Calculations on the gas-phase dissociative ionization e⁻ + Ir(NH2)2 → Ir(NH2)⁺ + NH2 + 2 e⁻ with B2GP-PLYP-D3(BJ)//ωB97X-D3(BJ) (remark: not checked against measurements) yield a thermodynamic threshold (T = 0 K) of 11.75 eV.

Calculations on the gas-phase ion-pair formation e⁻ + Mg(OEt) → Mg⁺ + OEt⁻ + e⁻ with CCSD(T)//ωB97X-D3(BJ) (remark: not checked against measurements) yield a thermodynamic threshold (T = 0 K) of 8.53 eV.

Calculations on the gas-phase dissociative electron attachment e⁻ + MoCpMe2 → MoMe2⁻ + Cp with ωB97M-V//ωB97X-D3(BJ) (remark: not checked against measurements; a ground state's spin is unsure) yield a thermodynamic threshold (T = 0 K) of 2.81 eV.

With CCSD(T)//ωB97X-D3(BJ), we obtain for the gas-phase ion-pair formation e⁻ + [GaH3]2 → GaH3⁺ (as loosely held pieces) + GaH3⁻ + e⁻ (remark: not checked against measurements) a thermodynamic threshold (T = 0 K) of 11.03 eV.